First-principles data

An In atom (bonded to 6 O; 2.26 Å from the defect) at an O vacancy (charge +2; the missing O was bonded to 3 In; nearest metals In at 2.2 Å, In at 2.3 Å, In at 2.4 Å, In at 3.1 Å and In at 3.2 Å) in amorphous In2O3 (a-In2O3) was studied in r2SCAN (remark: not checked against measurements; a learned potential made the glass; without the cell's charged background, about 0.2 eV higher per unit of positive charge; with the core hole its sign may differ), where its initial-state In 1s binding-energy shift (relative to its element's mean in the defect-free film) equals 0.22 eV and its initial-state In 1s binding-energy shift (relative to the same atom without the defect) equals -0.02 eV.
Within r2SCAN, an In atom (bonded to 6 O; 3.99 Å from the defect) at an O vacancy (charge +2; the missing O was bonded to 3 In and 1 Zn; nearest metals Zn at 2.1 Å, In at 2.4 Å, In at 2.5 Å, In at 2.6 Å and In at 3.1 Å) in amorphous In-Zn oxide (In:Zn = 5:1) (remark: not checked against measurements; a learned potential made the glass; without the cell's charged background, about 0.2 eV higher per unit of positive charge; with the core hole its sign may differ) is found to have an initial-state In 1s binding-energy shift (relative to its element's mean in the defect-free film) of 0.18 eV and an initial-state In 1s binding-energy shift (relative to the same atom without the defect) of 0.30 eV.
An In atom (bonded to 5 O; 3.33 Å from the defect) at an O vacancy (charge 0; the missing O was bonded to 2 In and 1 Ga; nearest metals Ga at 1.6 Å, In at 1.8 Å, In at 2.5 Å, In at 3.3 Å and In at 3.5 Å) in amorphous phase of In-Ga-Zn-O with 4:1:1 cation stoichiometry was studied in r2SCAN (remark: not checked against measurements; a learned potential made the glass; with the core hole its sign may differ), where its initial-state In 1s binding-energy shift (relative to its element's mean in the defect-free film) equals -0.18 eV and its initial-state In 1s binding-energy shift (relative to the same atom without the defect) equals -0.07 eV.
An In atom (bonded to 5 O; to 6 O without the defect; 2.45 Å from the defect) at an O vacancy holding two H (charge +2; as one H on metal and a hydroxyl; the missing O was bonded to 4 In; nearest metals In at 1.9 Å, In at 2.0 Å, In at 2.4 Å, In at 2.6 Å and In at 3.3 Å) in a-InZnO (In:Zn = 2:1) was studied in r2SCAN (remark: not checked against measurements; a learned potential made the glass; includes a lasting rearrangement of the glass; without the cell's charged background, about 0.2 eV higher per unit of positive charge; with the core hole its sign may differ), where its initial-state In 1s binding-energy shift (relative to its element's mean in the defect-free film) equals 0.24 eV and its initial-state In 1s binding-energy shift (relative to the same atom without the defect) equals 0.29 eV.